First-principles data

KLiZnTe$_2$ (I$\bar{4}$m2, tetragonal) | r2SCAN | net magnetic moment: 0.00 μB/atom
TlSeH (P4/nmm, tetragonal) | r2SCAN | net magnetic moment: 0.00 μB/atom
CoAl$_3$Te (P4/nmm, tetragonal) | r2SCAN+rVV10 | net magnetic moment: 0.00 μB/atom
TiCuIn$_2$ (P4/mmm, tetragonal) | PBE | net magnetic moment: 0.00 μB/atom
cesium monoantimonide (I4$_1$/a, tetragonal) | r2SCAN+rVV10 | net magnetic moment: 0.00 μB/atom
TcAgP$_4$ (C2/m, monoclinic) | r2SCAN | net magnetic moment: 0.00 μB/atom
NaLiBa$_4$O$_2$ (I422, tetragonal) | r2SCAN+rVV10 | net magnetic moment: 0.00 μB/atom
BaGa2H2 (P-3m1) | r2SCAN | net magnetic moment: 0.00 μB/atom
Cs$_2$Cd$_6$As$_5$ (R3m, rhombohedral) | r2SCAN | net magnetic moment: 0.00 μB/atom
NaBaBr3 (Pnma) | r2SCAN | net magnetic moment: 0.00 μB/atom
LaMg$_2$I$_7$ (P2$_1$/m, monoclinic) | HSE06+D3 | net magnetic moment: 0.00 μB/atom
Hg2BrF (I4mm) | r2SCAN+rVV10 | net magnetic moment: 0.00 μB/atom
Nb$_6$PbSb (Pm$\bar{3}$, cubic) | r2SCAN | net magnetic moment: 0.00 μB/atom
KGa$_2$Ge$_2$ (I4/mmm, tetragonal) | r2SCAN+rVV10 | net magnetic moment: 0.00 μB/atom
ZrRuSi (P$\bar{6}$2m, hexagonal) | PBEsol | net magnetic moment: 0.00 μB/atom
AuInSnTe$_4$ (I$\bar{4}$, tetragonal) | r2SCAN+rVV10 | net magnetic moment: 0.00 μB/atom
RbBa$_2$SbO (P4/mmm, tetragonal) | r2SCAN+rVV10 | net magnetic moment: 0.00 μB/atom
Nb$_4$Re$_3$Ge (Im$\bar{3}$m, cubic) | r2SCAN | net magnetic moment: 0.00 μB/atom
Ba$_2$UO$_2$Br$_2$F$_4$ (C2/m, monoclinic) | r2SCAN | net magnetic moment: 0.00 μB/atom
Pr$_2$ScRhO$_6$ (Pmc2$_1$, orthorhombic) | r2SCAN (remark: 4f moments left out) | net magnetic moment: 0.00 μB/atom
3R-lithium titanium disulfide | r2SCAN | net magnetic moment: 0.00 μB/atom
HgCdSiSe4 (I-4) | r2SCAN+rVV10 | net magnetic moment: 0.00 μB/atom
CaMg$_2$Cl$_6$ (P$\bar{3}$1m, trigonal) | r2SCAN | net magnetic moment: 0.00 μB/atom
Na$_2$AgTaO$_4$ (P2/c, monoclinic) | r2SCAN | net magnetic moment: 0.00 μB/atom
BeHfSe$_3$ (Cmc2$_1$, orthorhombic) | rev-vdW-DF2 | net magnetic moment: 0.00 μB/atom
CaSnF$_6$ (R$\bar{3}$, rhombohedral) | r2SCAN+rVV10 | net magnetic moment: 0.00 μB/atom
YBi$_3$O$_2$S$_4$ (P4mm, tetragonal) | r2SCAN+rVV10 | net magnetic moment: 0.00 μB/atom
tetragonal BrKO$_4$SZn (P4/n) | r2SCAN | net magnetic moment: 0.00 μB/atom
MgBr$_2$O$_4$ (P2$_1$/c, monoclinic) | r2SCAN | net magnetic moment: 0.00 μB/atom
BaPt2Cd2 (I4/mmm) | r2SCAN+rVV10 | net magnetic moment: 0.00 μB/atom
Cu$_2$GaRhO$_4$ (R$\bar{3}$m, rhombohedral) | r2SCAN | net magnetic moment: 0.00 μB/atom
orthorhombic calcium difluoride | r2SCAN | net magnetic moment: 0.00 μB/atom